When CoPtNi₂Al₄ intermetallic in I4/mmm (-1.5% (001) biaxial strain) is calculated with r²SCAN+rVV10, the theoretical energy band gap is 0.00 eV.

When GeSc₂Te₄ in I4̄m2 is calculated with PBE (remark: doubtful: the gap is so narrow that the bands may be inverted), the conduction-band effective mass is 0.41 mₑ.

When Mg₄SSe₂Te in Cm is calculated with BLYP (remark: doubtful), the orientationally averaged effective hole mass (harmonic average) is 0.728 mₑ.

When ordered PbS₀.₈₇₅Se₀.₁₂₅ in Fmm2 is calculated with LDA (remark: doubtful: it includes the strain energy of another functional's geometry), the formation energy per atom is -0.55 eV/atom.

When Cs₃AuTe (cesium gold telluride) in P6₃/mmc is calculated with PBEsol, the atomic volume is 60.1 A^3/atom.

We ran CHGNet 0.3.0 (machine-learned potential) on B2 RuAl in Pm-3m and found that its aggregate compressional wave velocity V_P is 5.768 km/s, its polycrystalline transverse sound velocity is 2.404 km/s and its Debye temperature from elastic constants is 340.2 K.

When Pd₂Pt₂SeSTe₂ in P3m1 (lattice fixed to that of Pd₂Ni₂SeSTe₂) is calculated with revTPSS, the electronic DOS in a window of about ±0.2 eV centered on the Fermi energy is 0.482 states/eV per atom.

We ran LDA on MoIrGe2 in P21 and found that its electronic DOS in a window of about ±0.2 eV centered on the Fermi energy is 0.652 states/eV per atom.

We ran HSE06 on Zn₂PCl in P3m1 (+2% (0001) biaxial strain) and found that its theoretical energy band gap is 0.50 eV.

We ran rigid-ion Morse (force field) on Ba₂ZrTiO₆ (barium zirconium titanium oxide) in Fm3̄m and found that its atomic volume is 13.7 A^3/atom.

When GeSi₅ in Imm2 is calculated with LDA, the lowest Γ-point phonon frequency excluding acoustic modes (imaginary reported as negative) is 118.8 cm⁻¹.

We ran PW91 on rock-salt NbN and found that its formation energy per atom is -1.03 eV/atom. When NbN (hexagonal) is measured, the formation enthalpy is -56.8 kcal/mol.

We ran GFN1-xTB (tight binding) on ordered Ge₀.₄Si₀.₆ in Cm (pressure: 2 GPa) (remark: doubtful) and found that its conduction-band effective mass is 0.32 mₑ.

When TiPb₃O₆ (titanium lead oxide) in P4/mmm is calculated with LDA (remark: doubtful), the orientationally averaged effective hole mass (harmonic average) is 1.561 mₑ.

When SnGePbSiO8 in Imm2 is calculated with SevenNet-l3i5 (machine-learned potential), the Hill shear modulus is 88.84 GPa, the Hill-averaged Young's modulus is 228.5 GPa, the Poisson's ratio ν_H in the Hill approximation is 0.286, the aggregate compressional wave velocity V_P is 6.545 km/s, the polycrystalline transverse sound velocity is 3.582 km/s and the Debye temperature from elastic constants is 533.3 K.

When MgCd₃SSe₃ in R3m is calculated with PBEsol, the a is 4.235 Å, the lattice parameter c is 41.45 Å, the calculated density is 4.879 g/cm^3, the average nearest-neighbour interatomic distance is 2.571 Å, the shortest S–neighbor distance in the first coordination shell is 2.527 Å and the maximum first-shell S–neighbour separation r_max is 2.562 Å.

We ran LDA on PtGe4STe4 in Cm (remark: doubtful) and found that its electronic DOS in a window of about ±0.2 eV centered on the Fermi energy is 0.129 states/eV per atom.

When In2Ga3AsN6 in P3m1 is calculated with PBEsol, the atomic volume is 13.2 A^3/atom.

When a 2D sheet of BP is calculated with HSE06, the electron affinity (EA) is 4.03 eV.

When ordered TaAs₀.₅P₀.₅ in Imm2 ([100] axis strained uniaxially by +0.75%) is calculated with PBE (remark: doubtful), the electronic DOS in a window of about ±0.2 eV centered on the Fermi energy is 0.138 states/eV per atom.

When HfFe2 in Fd-3m is calculated with PBEsol, the electronic DOS in a window of about ±0.2 eV centered on the Fermi energy is 0.794 states/eV per atom, the spin polarization around the Fermi energy is -3.01 %, the Hill shear modulus is 87.86 GPa, the Hill-averaged Young's modulus is 227.3 GPa, the C44 is 102.8 GPa and the largest on-site spin moment is 1.754 μ_B.

We ran LDA on MgCdHgS₃ (magnesium cadmium mercury sulfide) in P3m1 and found that its incompressibility is 66 GPa.

We ran MACE-MPA-0 (machine-learned potential) on NiIn2 in P-3m1 and found that its formation energy per atom is 0.05 eV/atom.

When Al6Se5S in Cm is calculated with PBE+D3(BJ), the theoretical energy band gap is 1.17 eV.